{"compound": "InPt5", "space_group": "C2/m", "method": "DFT (r2SCAN)", "intensity reflection coefficient at 450 nm [%]": 59, "intensity reflection coefficient at 550 nm [%]": 65, "intensity reflection coefficient at 633 nm [%]": 69, "intensity reflection coefficient at 650 nm [%]": 69}
{"compound": "Cu2BS3", "space_group": "Cc", "method": "DFT (r2SCAN)", "intensity reflection coefficient at 450 nm [%]": 14, "intensity reflection coefficient at 550 nm [%]": 11, "intensity reflection coefficient at 633 nm [%]": 7, "intensity reflection coefficient at 650 nm [%]": 7}
{"compound": "Ta6ReTc", "space_group": "I4/mmm", "method": "DFT (r2SCAN)", "intensity reflection coefficient at 450 nm [%]": 50, "intensity reflection coefficient at 550 nm [%]": 50, "intensity reflection coefficient at 633 nm [%]": 58, "intensity reflection coefficient at 650 nm [%]": 60}
{"compound": "ZnFe4V", "space_group": "F-43m", "method": "DFT (r2SCAN)", "intensity reflection coefficient at 450 nm [%]": 55, "intensity reflection coefficient at 550 nm [%]": 59, "intensity reflection coefficient at 633 nm [%]": 56, "intensity reflection coefficient at 650 nm [%]": 56}